Calculated properties

HfVN2 in P4/mmm, tetragonal by PBE => magnetization M 0.29 μ_B/atom
WCo3 in Pm-3m, cubic by PBE => magnetization M 0.17 μ_B/atom